methylated amorphous SiO2 (a model of SiOCH), with 2.8 Si-CH3 and 1.4 OH per nm², reaction [C2H3O2]* + RuCp2 → C5H5* + [C2H3O2]Ru(C5H5) (RuCp2 = bis(cyclopentadienyl)ruthenium) at a full inhibitor layer of acetic acid (bound by AcOH + OH* → C2H3O2* + H2O; 0.7 per nm²), 1.45 nm² cell, gas at 10 Pa | transition-state theory on optB88-vdW//r2SCAN+rVV10 (remark: not checked against measurements; a higher saddle may lie on the way; from a constrained structure, not a true saddle; one patch of a glass that a learned potential made; the slab may have a lower form; with estimated vibrations) | log10 of the rate constant of the reaction from the adsorbed state in s⁻¹ (250 °C) -20.9
reaction MoH(Cp)* → Mo(Cp)* + H* on Si-terminated hexagonal MoSi2(10-11) | harmonic transition-state theory on optB88-vdW//rev-vdW-DF2 (remark: the same calculation in rev-vdW-DF2 missed its lab check on barriers) | log10 of the forward rate constant in s⁻¹ (200 °C) 6.1 | log10 of the forward rate constant in s⁻¹ (300 °C) 7.3 | log10 of the forward rate constant in s⁻¹ (400 °C) 8.3 | log10 of the backward rate constant in s⁻¹ (300 °C, per site at unit coverages) 6.6
otherwise H-covered GaN(0001), reaction CH3* + H* → CH4(g) (recombinative desorption) at two neighbouring top atoms (In-CH3 and Ga-H), H on three top atoms in four, 1.05 nm² cell | transition-state theory on HSE06-D3(BJ)//r2SCAN+rVV10 (remark: r2SCAN+rVV10 missed its lab check on barriers) | log10 of the rate constant of crossing the barrier in s⁻¹ (700 °C) -0.9 | log10 of the rate constant of crossing the barrier in s⁻¹ (900 °C) 1.5 | log10 of the rate constant of crossing the barrier in s⁻¹ (1100 °C) 3.1
Sc(CH3)Cl2* + H* → ScCl2* + CH4* step on the (111) surface of Al3Sc with mixed Al/Sc termination | optB88-vdW//rev-vdW-DF2 (remark: this method puts whole depositions too far uphill) | reaction energy (each species adsorbed separately) 0.07 eV
non-crystalline InGaZnO4, Zn atom (bonded to 4 O; 2.67 Å from the defect) at an O vacancy (charge +2; the missing O was bonded to 2 In and 1 Zn; nearest metals Zn at 2.0 Å, In at 2.1 Å, In at 2.3 Å, Zn at 2.7 Å and Zn at 3.1 Å) | r²SCAN (remark: such values missed their lab check; a learned potential made the glass) | quadrupole coupling C_Q of ⁶⁷Zn 21.3 MHz | field-gradient asymmetry η 0.63
BH3 on F-terminated monoclinic HfO2(-111), 18.3 F per nm², 0.76 intact molecules per nm² | HSE06-D3//r2SCAN+rVV10 (remark: not checked against measurements; counts from the monomer, though the vapour can be largely dimers; the surface is metastable, as it has a lower form) | adsorption energy (negative if bound) -0.82 eV
PF3 adsorbed on Ru(0001) precovered with 7.5 O per nm², 1.59 nm² cell | RPBE//rev-vdW-DF2 (remark: the same calculation in rev-vdW-DF2 missed its lab check on clean surfaces; the clean surface's cell may differ in width) | change in adsorption energy from the clean surface (positive if weaker) 0.36 eV
the gas-phase ion-pair formation e⁻ + SiF2(NEt2) → SiF2⁻ + NEt2⁺ (rearranged) + e⁻ | r2SCAN-D4//ωB97X-D3(BJ) (remark: not checked against measurements) | thermochemical threshold energy at 0 K 6.89 eV